Calculated properties

PET-OMAD-S (machine-learned potential) predicts that In2GaP3 [I-4m2, tetragonal] has a ΔEf of -0.25 eV/atom.
optB88-vdW predicts that CoPt2Ni3Si6 [P4mm, tetragonal] has a ΔEf of -0.38 eV/atom.
PBE+U gives La3CoTiO8 [Cmcm, orthorhombic] a ΔEf of -3.29 eV/atom.
DFT-PBEsol gives a two-dimensional structure of AlSe a ΔEf of -0.66 eV/atom.
r2SCAN+rVV10 gives MnSeO4 [Ama2] (remark: doubtful: it includes the strain energy of another functional's geometry) a ΔEf of -1.17 eV/atom.
DFT-r2SCAN gives ordered Zr0.25Ti0.75O2 [Pmmm, orthorhombic] a ΔEf of -3.41 eV/atom.
SevenNet-l3i5+D3(BJ) (machine-learned potential) gives paraelectric LiNbO3 a ΔEf of -2.48 eV/atom. Measurements on LiNbO3 (R3c) find a formation enthalpy of -1338 kJ/mol.
DFT-PBEsol predicts that CdZn2O3 [P63mc, hexagonal] has a ΔEf of -1.28 eV/atom.
MACE-MPA-0 (machine-learned potential) gives Pb2BiNbO6 [Pmm2, orthorhombic] (remark: doubtful: it includes the strain energy of another functional's geometry) a ΔEf of -1.74 eV/atom.
DFT-PBE gives TaRuN2 [P3m1, trigonal] a ΔEf of -0.26 eV/atom.
DFT-r2SCAN predicts that AuCuSn2 [Pmma, orthorhombic] (remark: doubtful: it includes the strain energy of another functional's geometry) has a ΔEf of -0.05 eV/atom.
DFT-PBEsol predicts that SnSiO4 [C2/m] has a ΔEf of -2.05 eV/atom.
DFT-PBEsol gives Pb3As2O8 [C2, monoclinic] a ΔEf of -1.36 eV/atom. When Pb3As2O8 (phase not stated) is measured, the formation enthalpy is -1780.2 kJ/mol (single crystal, 298.15 K).
DFT-PBE gives Ge2ZrTiO6 [I4mm, tetragonal] (remark: doubtful: it includes the strain energy of another functional's geometry) a ΔEf of -2.21 eV/atom.
PET-OMat-S (machine-learned potential) predicts that InGaAlSb3 [P3m1, trigonal] has a ΔEf of -0.12 eV/atom.
DFT-PBEsol gives HfSi2N4 [Cc, monoclinic] (remark: doubtful: it includes the strain energy of another functional's geometry) a ΔEf of -1.28 eV/atom.
DFT-PBEsol gives MgSiP2O8 [Amm2, orthorhombic] a ΔEf of -2.36 eV/atom.
DFT-PBE gives ordered Hf0.5Ti0.5Ge [P21/m, monoclinic] a ΔEf of -0.60 eV/atom.
MACE-MPA-0+D3(BJ) (machine-learned potential) gives ordered In0.5Ga0.5Te [P-6m2, hexagonal] a ΔEf of -0.29 eV/atom.
SevenNet-0+D3(BJ) (machine-learned potential) gives Ti2N2ClBr [Pmm2] a ΔEf of -1.63 eV/atom.
r2SCAN+rVV10 gives CdSnO2 [P4mm, tetragonal] a ΔEf of -1.16 eV/atom.
DFT-PBE gives PTaO4 [Cmmm, orthorhombic] a ΔEf of -1.82 eV/atom.
AM05 predicts that Hg2Be2S3Se [P3m1, trigonal] has a ΔEf of -0.39 eV/atom.
SevenNet-l3i5 (machine-learned potential) predicts that AgHg2GaS4 [Pmn21, orthorhombic] has a ΔEf of -0.33 eV/atom.